Computed values

Task: estimate the transition-state theory on r2SCAN+rVV10 result for the etch step (*O)2SiF2 + Cl(g) → (*O)SiClF2 + *O• (Cl• breaking the Si-O back bond, from the Si side; once the site has reacted with 1 HF) on α-cristobalite SiO2(101) with 4.9 F per nm² (1.63 nm² cell) (remark: this method missed its lab check on barriers; semilocal DFT tends to lower or remove radicals' barriers).
Answer: log10 of the rate constant of crossing the barrier in s⁻¹ (from the adsorbed state, 25 °C) -11.7, log10 of the rate constant of crossing the barrier in s⁻¹ (from the adsorbed state, 250 °C) -1.4 and log10 of the rate constant of crossing the barrier in s⁻¹ (from the adsorbed state, 600 °C) 4.2